formula  symmetry  system  method  r2SCAN energy change on adsorption of H₂O without dissociation [eV]
Ca3Au4Ga4  Immm  (121) surface  r²SCAN  -0.91
LiCu₂(111) surface  Fd3̄m  -  r²SCAN  -0.75
Hf3Co8Ga  R-3m  (0001) surface  r²SCAN  -1.15
Pd₈Zn₂P(201) surface  C2/m  -  r²SCAN  -0.50
Nb₇B₆C₃(010) surface  Cmmm  -  r²SCAN  -0.80
Sc₄Sb₃Te(010) surface  Cmmm  -  r²SCAN  -0.85
CuBe₃S₄(102) surface  I4̄2m  -  r²SCAN  -1.25
Hf₃Sb(110) surface  I4̄  -  r²SCAN  -0.97
Hf₂S(001) surface  C2/m  -  r²SCAN  -0.82
Ag₁₃Ga₅(113̄) surface  Pm  -  r²SCAN  -0.34
HgTi3N2  P63/mmc  (0001) surface  r²SCAN  -0.72
LaNi₄Pt(010) surface  Cmmm  -  r²SCAN  -0.81